1. bare Si(100), with buckled dimers (p(2×2)) versus amorphous Si3N4 with 4.3 NH2 and 4.3 NH per nm², initial uptake of BCl3 with no inhibitor, precursor partial pressure 10 Pa: transition-state theory on optB88-vdW//r2SCAN+rVV10 (no better than guessing on published processes) (remark: r2SCAN+rVV10 missed its lab check on sticking probabilities; first steps on ideal surfaces, not a film's selectivity; one patch of a glass that a learned potential made; the limits are for a further step that takes 1 s or no time; the slab has a lower form; this approach missed its lab check on selectivity; uptake on bare Si may be too high) lower bound on log10 of the ratio of the uptake rate on bare Si to that on Si$_{3}$N$_{4}$ at 500 °C -1.7, lower bound on log10 of the ratio of the uptake rate on bare Si to that on Si$_{3}$N$_{4}$ at 600 °C -3.3, upper bound on log₁₀[r$_{uptake}$(bare Si)/r$_{uptake}$(Si$_{3}$N$_{4}$)] at T = 500 °C 0.0, upper bound on log₁₀[r$_{uptake}$(bare Si)/r$_{uptake}$(Si$_{3}$N$_{4}$)] at T = 600 °C 0.0